Simulation summary

With DFT (PBEsol), we obtain for InGa2Al3N6 (space group P3m1) a calculated direct band gap of 1.284 eV.

Calculations on orthorhombic C8O4S2 (space group No. 29) with mBJ yield a calculated direct band gap of 2.446 eV.